DFT results

At the r2SCAN+SOC level, the (010) surface of Hf2NbWC4 (space group C2/m) (7.9 Å film) (remark: doubtful: it includes the strain energy of another functional's geometry) shows a surface energy γ of 3.24 J m⁻².
At the MS-PBEl level, a Ta atom occupying a Mo lattice site in V7Mo (space group #166) (1 in every 4 substituted) shows a density of states N(E) averaged over approximately EF ± 0.4 eV of 1.498 states/eV per atom.
According to HSE06, the (11-20) surface of MgCN2 (space group R-3m) (9.8 Å film) has a theoretical minimum direct band gap of 4.817 eV.
According to HSE06, a neutral As vacancy (site 5 of 5) in Ga8P3As5 (space group Cm) (32-atom cell, from the pure elements) (remark: doubtful: it includes the strain energy of another functional's geometry) has an E_form of 3.46 eV.
According to PBEsol, NaZr2AsTe2(11-20) surface (space group #166) (slab thickness = 5.9 Å) has a work function of 3.94 eV.
According to r2SCAN, BeCd3S2Te2(11-20) surface (space group #160) (slab thickness = 4.2 Å) has a valence band maximum below the vacuum level of 6.06 eV.
At the r2SCAN level, Ca substituting for Sn in L12 Pt3Sn (space group Pm-3m) (1 in 8) shows an a-axis length of 4.028 Å, an average distance from the dopant site to its 12 nearest neighbors of 2.873 Å and a change in cell volume per atom of 0.231 %.
At the r2SCAN level, ScCoC2(100) surface (space group #129) (slab thickness = 15.0 Å) shows a surface energy γ of 2.38 J m⁻².
According to PBEsol, an Al atom occupying a Li lattice site in LiNi2P2 (space group #139) (1 in every 5 substituted) has a density of states N(E) averaged over approximately EF ± 0.4 eV of 0.468 states/eV per atom.
At the LDA level, ScPd(110) surface (space group #63) (slab thickness = 9.4 Å) shows a density of states N(E) averaged over approximately EF ± 0.2 eV of 0.850 states/eV per atom.
According to BEEF-vdW, In substituting for Fe in L12 Fe3Pt (space group Pm-3m) (1 in 24) has a density of states N(E) averaged over approximately EF ± 0.4 eV of 1.048 states/eV per atom, a degree of spin polarisation around EF of -43.14 % and a largest local magnetic moment (spin contribution) of 2.740 Bohr magnetons.
According to MACE-MPA-0+D3(BJ) (machine-learned potential), the neutral Se self-interstitial in Bi2Sb2Se3Te3 (space group #12) (vs. pure elements, 30 atoms/cell) has an E_form of 1.11 eV.